DFT results

rock-salt YAs [Fm-3m], dilute Sn impurity by DFT (r2SCAN) (remark: it replaces As; with a chemical potential of -3.63 eV for the replaced atom) -> heat of solution ΔH_sol from the pure element -0.72 eV
monoclinic FeCuY2O6 [P21/c], (010) slab, outermost layer 2 O, subsurface Y, from the bulk band edges by r²SCAN+U -> EA 5.18 eV
monoclinic HfO2 [P21/c], C on O's site next to Lu on Hf's site by DFT (r2SCAN) (remark: the host may rearrange around C_O–Lu_Hf(+5); C_O–Lu_Hf(+5) may not be converged) -> transition level ε(5+/3+) measured from the VBM 1.46 eV
triclinic NaP15 [P-1], hydrogen in an interstitial position, optimal growth conditions for forming the defect by r²SCAN+rVV10 with HSE06 band edges -> E_f(q = +1, EF = E_VBM) -0.08 eV, E_f(q = 0, EF = E_VBM) 1.89 eV, E_f(q = -1, EF = E_VBM) 2.87 eV
cubic MnK2F6, (110) slab, outermost layer 2 F, subsurface K2MnF2, from the bulk band edges by r²SCAN+U -> VBM depth below vacuum 9.06 eV
Pt5InP [P4/mmm], dilute Al solute by DFT (r2SCAN) (remark: it replaces In; with a chemical potential of -2.02 eV for the replaced atom) -> heat of solution ΔH_sol from the pure element -2.98 eV
luzonite-type In0.25Ga0.75N, nitrogen vacancy defect by r²SCAN with HSE06 band edges -> transition level ε(3+/2+) measured from the VBM 0.15 eV, transition level ε(3+/2+) measured down from the CBM 1.99 eV, transition level ε(2+/1+) measured from the VBM 0.29 eV, transition level ε(2+/1+) measured down from the CBM 1.85 eV, transition level ε(1+/0) measured from the VBM 2.13 eV, transition level ε(1+/0) measured down from the CBM 0.02 eV
cubic ordered ZnSe0.75S0.25 [P-43m], fluorine substituting for selenium, optimal growth conditions for forming the defect by r²SCAN with HSE06 band edges -> E_f(q = +1, EF = E_VBM) -0.25 eV, E_f(q = -1, EF = E_VBM) 3.77 eV
diamond-cubic Ge [Fd-3m], gallium–gallium complex (Ga_Ge–Ga_Ge) by hybrid DFT (HSE06) (remark: shallow levels aren't counted) -> min. stable charge state -2 e
cubic Ti2C [Fd-3m], (111) slab, outermost layer 4 Ti, subsurface 3 C by DFT (r2SCAN) -> WF 4.66 eV
hexagonal Co7Sm2B3 [P6/mmm], (10-11) slab, outermost layer B (out of CoB), subsurface 3 Co by DFT (r2SCAN) -> WF 3.87 eV
3C-GaP, nitrogen–oxygen complex (N_P–O_P) by hybrid DFT (HSE06) -> net spin moment at charge +1 0 μB, net spin moment at charge 0 1 μB, net spin moment at charge -1 0 μB